First-principles data

non-polar orthorhombic (Pbcn) HfO2 with Ce on 12.5% of the cation sites, with the dopants filling adjacent cation planes in turn, normal to the polar phase's b axis (Hf28Ce4O64 periodic cell, no epitaxial constraint, relaxed lattice) was studied in DFT (PBEsol) (remark: not checked against measurements), where its theoretical Eg (counting any defect levels) equals 2.1 eV.

the [Cu(NH3)2(H2O)4]²⁺ complex in water (octahedral coordination, spin doublet) was studied in B3LYP-D4/C-PCM with no outer waters, where its O–H bond length of the H with the most positive partial charge equals 0.971 Å, its zero-point energy equals 454.1 kJ/mol and its Cu coordination number equals 6.

Within rev-vdW-DF2, HCN_ad → CN_ad + H_ad on the (010) facet of ScSi terminated by both Sc and Si (axis lengths c < a < b) (remark: not checked against measurements; the program warned about an electronic state) is found to have an energy of reaction with all species adsorbed separately of -0.59 eV.

Within r2SCAN-D4/SMD//B3LYP-D4, Si–O bond cleavage in Si(OSiH3)3-OH (a cluster model of SiO2) by aqueous NH2OH attacking through its O atom (extra explicit waters: 3, etchant: 1 M, mechanism: associative) (remark: this method missed its lab check; in ωB97M-V/SMD it lies below a neighboring minimum, so is no barrier from that side) is found to have a Gibbs free energy of the second transition state (H transfer) relative to the separated reactants at 25 °C of 57.6 kJ/mol.

gaseous SeO3 (name: selenium trioxide) was studied in PBE0-D3(BJ)//ωB97X-D3(BJ), where its vertical ionization potential equals 12.72 eV.

ZrCl4 adsorbed on amorphous Al2O3 with 7.2 F per nm² (adsorbed without dissociation, 0.90/nm²) was studied in rev-vdW-DF2//r2SCAN+rVV10 (remark: not checked against measurements; one small patch, and a learned potential made the glass; the surface is metastable, as it has a lower form; a bond of the surface opens), where its adsorption energy (negative if bound) equals -1.25 eV.

Within LC-ωPBE-D3(BJ)/SMD//B3LYP-D4, the aqueous cleavage of the B-N bond of B(OH)2-NHBH2 (a cluster model of boron nitride) by H3PO4 (extra explicit waters: 3, etchant: 1 M, mechanism: associative) (remark: this method missed its lab check) is found to have a Gibbs free energy of the third intermediate (adduct) relative to the separated reactants at 25 °C of 50.5 kJ/mol, a G_TS4 − ΣG(isolated reactants) at 25 °C (cleavage of the B–N bond and transfer of H) of 74.3 kJ/mol and a product-complex free energy at 25 °C, referenced to the free reactants of 8.4 kJ/mol.

Within HSE06 on r2SCAN geometries, an O atom (bonded to 2 In, 1 Ga and 1 Zn; 2.62 Å from the defect) at interstitial H (charge -1; as H on metal; nearest metals Zn at 1.7 Å, In at 1.9 Å, Zn at 2.3 Å, In at 2.7 Å and In at 3.3 Å) in amorphous multicomponent oxide with In, Ga and Zn cations in a mole ratio of 3:1:1 (remark: such values missed their lab check; a learned potential made the glass; usually not the lowest form at this charge; includes a lasting rearrangement of the glass) is found to have a NQCC C_Q for ¹⁷O of -3.42 MHz.

Within HSE06 on r2SCAN geometries, a Zn atom (bonded to 4 O; 3.85 Å from the defect) at an O vacancy (charge 0; the missing O was bonded to 1 Ga and 2 Zn; nearest metals Ga at 1.6 Å, Zn at 1.6 Å, Zn at 1.7 Å, Zn at 3.2 Å and Ga at 3.3 Å) in amorphous Ga-Zn mixed oxide with a molar Ga-to-Zn ratio of 1:5 (remark: such values missed their lab check; a learned potential made the glass) is found to have an electric quadrupole interaction constant C_Q(⁶⁷Zn) of -18.2 MHz.

the aqueous conversion of [In(C2F3O2)(H2O)5]²⁺ (octahedral, singlet, ligand bound by 1 carboxyl O) to [In(C2F3O2)(H2O)6]²⁺ (capped trigonal prismatic, singlet, ligand bound by 1 carboxyl O) (balanced by liquid water; ligand, in any protonation state: trifluoroacetate) was studied in ωB97M-V/SMD//B3LYP-D4 with 12 explicit outer waters and a learned potential's vibrations (remark: not checked against measurements; unsure by about 10 kJ/mol), where its change in standard Gibbs free energy at 25 °C equals 23.0 kJ/mol.

Within optB88-vdW//rev-vdW-DF2, the dissociation step Al(CH3CH(CH2)CH3)Cl_ads → Al(CH3CH(CH2)CH3)_ads + Cl_ads at the Al/Ni-terminated (110) face of NiAl (remark: this method puts whole depositions too far uphill) is found to have an energy of reaction with all species adsorbed separately of 0.49 eV.

an O vacancy near the interface of amorphous Al2O3 on amorphous InGaZn4O7 (2.2 Å into the amorphous InGaZn4O7 from interface 1, at a site bonded to 4 Zn) was studied in r2SCAN meta-GGA (remark: one site in one model; a metastable level in HSE06; the glass itself may hold the carrier; a lower structure may be missing; the same calculation in HSE06 missed its lab check), where its Et − Ev (+2/+1), a-InGaZn4O7 equals 1.25 eV.

Within rev-vdW-DF2, the (111) surface of Mo3Si (space group Pm-3n) (outer planes as cut: Si/Mo3/Si/Mo3 at depths of 0.0/0.7/1.4/2.1 Å) (remark: not checked against measurements) is found to have a work function Φ of 4.6 eV.

The reaction HfCl4 → HfCl3* + Cl* at a full inhibitor layer of acetic acid (bound by AcOH → C2H3O2* + ½ H2; 7.4 per nm²), less one molecule per cell, on bare (110) face of tungsten (surface cell area 1.48 nm², p = 10 Pa) was studied in transition-state theory on optB88-vdW//r2SCAN+rVV10 (remark: not checked against measurements; the inhibitors move aside, over an unknown barrier; the product can fall back, so it assumes a further step that takes 1 s; with estimated vibrations), where its common logarithm of the net per-site reaction rate in s⁻¹ at 150 °C, competition from other reactions ignored equals -25.2, its common logarithm of the net per-site reaction rate in s⁻¹ at 250 °C, competition from other reactions ignored equals -21.9 and its common logarithm of the net per-site reaction rate in s⁻¹ at 350 °C, competition from other reactions ignored equals -20.6.

Within RPBE//rev-vdW-DF2, CH2OH* on Cu(111) (remark: the same calculation in rev-vdW-DF2 missed its lab check) is found to have a formation energy taking CH4(g), H2O(g) and H2(g) as reference states of 2.64 eV.

Within HSE06 hybrid DFT, O-site F in amorphous In-Zn mixed oxide ([In]:[Zn] = 1:1) (average over sites) (remark: a learned potential made the glass; not checked against measurements; the sites that gave a value needn't be typical) is found to have an energy change on filling the oxygen vacancy from ½F2 (charge 0 before and +1 after, Fermi level at the conduction band edge, negative if favourable) of -4.52 eV.